[r²SCAN+rVV10] MoSeTe [P3m1]: volume = 23 Å³/atom
[M06-SX] C1 Hf4 N3 [Cmmm]: calculated band gap = 0.0 eV
[MACE-MPA-0 (machine-learned potential)] Zn2Hg2SSe3 [P3m1]: volume = 26 Å³/atom
[LDA] La3 Ru1 Sb1 [Pm-3m]: density of states within about 0.2 eV of the Fermi level = 0.901 states/eV per atom